Q: What does DFT (r2SCAN) give for Ta₃Ti₂C₅ [R3̄m]?
A: The density of states within about 0.4 eV of the Fermi energy is 0.278 states/eV per atom.

Q: What does B3PW91 give for CuAgZnSiTe₄ [C2]?
A: The theoretical E_gap is 1.33 eV.

Task: estimate the DFT-PBEsol result for a (112̄0) slab of hafnium lead carbide (Hf₂PbC) [P6₃/mmc] (8.3 Å thick).
Answer: vacuum work function 3.75 eV

Task: estimate the DFT-PBEsol result for Ba2SrMnO6 [Fm-3m].
Answer: formation energy per atom -2.22 eV atom⁻¹

Task: estimate the r2SCAN+SOC result for CaPt₃P [Pm].
Answer: density of states within about 0.4 eV of the Fermi energy 0.440 states/eV per atom

Q: What does hybrid DFT (HSE06) give for ordered RuAl₀.₅Ga₁.₅ [C2]?
A: The volume is 13.9 Å³/atom.

Q: What does SOGGA give for In substituting for Zn in Zn₂MnPN₄ [Fmm2] (site fraction 1/8)?
A: The theoretical widest band gap in the vicinity of the Fermi level is 0.394 eV and the theoretical E_LUMO − E_HOMO is 0.000 eV.

Q: What does DFT (LDA) give for Se substituting for P (site 1 of 2) in Ga4PAsSb2 [Cm] (1 in 4)?
A: The theoretical E_LUMO − E_HOMO is 0.000 eV.

Task: estimate the DFT-PBEsol result for a (112̄0) slab of Cd₂In₂O₅ [R3m] (5.3 Å thick).
Answer: EA 4.90 eV

Q: What does hybrid DFT (HSE06) give for Co₅NiB₂ [Pmn2₁]?
A: The density of states within about 0.4 eV of the Fermi energy is 0.229 states/eV per atom, the spin polarization near the Fermi level is -14.59 % and the largest local magnetic moment (spin contribution) is 1.883 μB.

Task: estimate the DFT (r2SCAN) result for a neutral Au interstitial in Sr3Au4Al2 [C2/m] (27-atom cell).
Answer: largest displacement of a host atom 0.710 Å

Task: estimate the TM result for PdAl2 [Fm-3m] (remark: doubtful).
Answer: density of states within about 0.4 eV of the Fermi energy 0.349 states/eV per atom